Computed values

Crystal	Space group	Theory	K_0 [GPa]
SrCaSn	F-43m	PET-OMAD-S (machine-learned potential)	28